Calculated properties

When In<sub>5</sub>AlP<sub>5</sub>As (P3m1) (+2.4% [1-100] uniaxial strain, lateral dimensions fixed) is calculated with DFT (PBEsol), the strain energy per atom is 5.140 meV/atom and the tension-positive uniaxial stress is 2.711 GPa. When lanthanum lutetium oxide (P3m1) (under biaxial strain of -1.6% in the (0001) plane) is calculated with MACE-MPA-0 (machine-learned potential), the strain energy per atom is 6.012 meV/atom and the mean in-plane normal stress in the tension-positive convention is -4.218 GPa. When Mo<sub>2</sub>CoS<sub>4</sub> (C2/m) (under biaxial strain of -1.5% in the (010) plane) is calculated with MACE-MPA-0 (machine-learned potential), the strain energy per atom is 4.475 meV/atom and the mean in-plane normal stress in the tension-positive convention is -3.145 GPa. When alpha′-Ag<sub>3</sub>In ((110) plane strained biaxially by +1.5%, remaining dimensions unchanged) is calculated with SevenNet-l3i5 (machine-learned potential), the strain energy per atom is 4.047 meV/atom and the mean in-plane normal stress in the tension-positive convention is 2.162 GPa. We ran MEAM (force field) on 8H-silicon carbide ((0001) plane strained biaxially by +2%, remaining dimensions unchanged) and found that its strain energy per atom is 14.67 meV/atom and its mean in-plane normal stress in the tension-positive convention is 10.91 GPa. When wurtzite indium antimonide (P6<sub>3</sub>mc) (under biaxial strain of +1% in the (11-20) plane) is calculated with DFT (PBE), the strain energy per atom is 1.446 meV/atom and the mean in-plane normal stress in the tension-positive convention is 0.702 GPa. When CuPt-ordered InGaSb<sub>2</sub> ((0001) plane strained biaxially by +2.4%, remaining dimensions unchanged) is calculated with DFT (PBE), the strain energy per atom is 10.51 meV/atom and the mean in-plane normal stress in the tension-positive convention is 2.046 GPa. When silver copper sulfide (Cmcm) (under biaxial strain of -3.6% in the (010) plane) is calculated with r2SCAN meta-GGA, the strain energy per atom is 12.61 meV/atom and the mean in-plane normal stress in the tension-positive convention is -3.095 GPa. We ran MACE-MPA-0+D3(BJ) (machine-learned potential) on double perovskite MgLa<sub>2</sub>TiO<sub>6</sub> (+3% uniaxial strain parallel to [100]) and found that its strain energy per atom is 7.594 meV/atom and its tension-positive uniaxial stress is 6.762 GPa. We ran PET-MAD-S 1.6+D3(BJ) (machine-learned potential) on a sheet of NbWReS6 (+0.5% uniaxial strain in its plane, at right angles to a shortest lattice vector) and found that its strain energy per atom is 0.322 meV/atom and its 2D uniaxial stress σ (positive in tension) is 0.608 N/m. We ran PET-OMAD-S (machine-learned potential) on Ge<sub>5</sub>STe<sub>4</sub> (Cm) (under biaxial strain of +1.2% in the (001) plane) and found that its strain energy per atom is 1.262 meV/atom and its mean in-plane normal stress in the tension-positive convention is 0.679 GPa. We ran PET-MAD-S 1.6 (machine-learned potential) on MgSnSiO<sub>5</sub> (Amm2) (+2.4% uniaxial strain parallel to [001]) and found that its strain energy per atom is 4.138 meV/atom and its tension-positive uniaxial stress is 4.958 GPa. We ran DFT (PBE) on InGa<sub>2</sub>Al<sub>3</sub>N<sub>6</sub> (Cm) (under biaxial strain of -1.2% in the (010) plane) and found that its strain energy per atom is 3.893 meV/atom and its mean in-plane normal stress in the tension-positive convention is -4.301 GPa. We ran PET-OMat-S+D3(BJ) (machine-learned potential) on MgCdSSe (R3m) (+0.75% uniaxial strain along [11-20]) and found that its strain energy per atom is 0.211 meV/atom and its tension-positive uniaxial stress is 0.338 GPa. We ran MACE-MPA-0+D3(BJ) (machine-learned potential) on WMoS<sub>2</sub>Te<sub>2</sub> (P-6m2) ([11-20]–[0001] shear strain: +2.25%) and found that its strain energy per atom is 0.426 meV/atom and its τ<sub>shear</sub> is 0.277 GPa. When AlB2-type hafnium diboride (P6/mmm) (under biaxial strain of +1.6% in the (0001) plane) is calculated with MACE-MPA-0 (machine-learned potential), the strain energy per atom is 8.610 meV/atom and the mean in-plane normal stress in the tension-positive convention is 8.591 GPa. We ran PW91 on GaAlP2 (P-4m2) (-1.2% biaxial strain in the (110) plane) and found that its strain energy per atom is 2.537 meV/atom and its mean in-plane normal stress in the tension-positive convention is -1.642 GPa. We ran DFT (PBEsol) on In<sub>6</sub>GaTe<sub>6</sub>Se (R3m) ((0001) plane strained biaxially by +2%, remaining dimensions unchanged) (remark: doubtful) and found that its strain energy per atom is 7.157 meV/atom. We ran PET-MAD-S 1.6 (machine-learned potential) on Sn<sub>2</sub>Ge<sub>3</sub>Si<sub>3</sub> (Cm) (-0.5% uniaxial strain parallel to [100]) and found that its strain energy per atom is 0.227 meV/atom and its tension-positive uniaxial stress is -0.571 GPa. When a nanosheet of BiSbTe<sub>3</sub> (under an in-plane biaxial strain of +6%) is calculated with DFT-LDA, the strain energy per atom is 48.47 meV/atom and the mean in-plane stress (σ<sub>xx</sub> + σ<sub>yy</sub>)/2 (negative in compression) is 3.667 N/m. When Hg2Zn5S6Te (R3m) (-1% biaxial strain in the (0001) plane) is calculated with r²SCAN+D3(BJ), the strain energy per atom is 1.676 meV/atom and the mean in-plane normal stress in the tension-positive convention is -1.196 GPa. When TiIrO<sub>4</sub> (Cmmm) (+2% [001] uniaxial strain, lateral dimensions fixed) is calculated with MACE-MPA-0 (machine-learned potential), the strain energy per atom is 4.931 meV/atom and the tension-positive uniaxial stress is 7.236 GPa. When Ca2Cd6SiGe (P4mm) (-1.6% uniaxial strain along [001]) is calculated with MACE-MPA-0 (machine-learned potential), the strain energy per atom is 0.905 meV/atom and the tension-positive uniaxial stress is -0.728 GPa. When HZO (Cmmm) (+1.6% [001] uniaxial strain, lateral dimensions fixed) is calculated with PET-OMat-S (machine-learned potential), the strain energy per atom is 4.545 meV/atom and the tension-positive uniaxial stress is 6.896 GPa. We ran PET-OMat-S (machine-learned potential) on Ag5NiSn2 (Pmm2) (-2% uniaxial strain along [100]) and found that its strain energy per atom is 1.507 meV/atom and its tension-positive uniaxial stress is -1.353 GPa. We ran PET-MAD-S 1.6+D3(BJ) (machine-learned potential) on BiSb<sub>3</sub>SeTe<sub>5</sub> (R3m) (+3% uniaxial strain parallel to [1-100]) and found that its strain energy per atom is 3.879 meV/atom and its tension-positive uniaxial stress is 1.265 GPa. When chalcopyrite copper aluminum diselenide (under biaxial strain of -1.5% in the (001) plane) is calculated with DFT (PBE), the strain energy per atom is 2.645 meV/atom and the mean in-plane normal stress in the tension-positive convention is -1.185 GPa. We ran PET-OMAD-S (machine-learned potential) on W<sub>2</sub>Si<sub>3</sub>C<sub>5</sub> (R3m) (+2% uniaxial strain parallel to [0001]) and found that its strain energy per atom is 5.666 meV/atom and its tension-positive uniaxial stress is 8.058 GPa. When Al<sub>2</sub>PAs (R3m) (-1.5% [1-100] uniaxial strain, lateral dimensions fixed) is calculated with PBE+D4, the strain energy per atom is 2.282 meV/atom and the tension-positive uniaxial stress is -2.284 GPa. When a nanosheet of tantalum disulfide (under an in-plane biaxial strain of +0.75%) is calculated with PET-OMat-S (machine-learned potential), the strain energy per atom is 1.294 meV/atom and the mean in-plane stress (σ<sub>xx</sub> + σ<sub>yy</sub>)/2 (negative in compression) is 0.822 N/m. When Al<sub>2</sub>AsSb (R3m) ((0001) plane strained biaxially by +1.5%, remaining dimensions unchanged) is calculated with DFT-LDA (remark: doubtful), the strain energy per atom is 5.154 meV/atom. When RbZn<sub>4</sub>As<sub>3</sub> (P4/mmm) (+1.6% [110] uniaxial strain, lateral dimensions fixed) is calculated with PBEsol+D3(BJ), the strain energy per atom is 1.195 meV/atom and the tension-positive uniaxial stress is 1.199 GPa.